Computed values

Calculations on a neutral V$_\text{Te}$ center (next to 3 Ba and 3 Sn) in Ba$_2$SnTe$_3$ [P$\bar{3}$m1] (24-site supercell) with DFT (LDA) yield a theoretical electronic gap between occupied and empty levels of 0.508 eV.
With DFT-PBEsol, we obtain for Li2MnF5 [C2/c] a theoretical electronic gap between occupied and empty levels of 1.163 eV.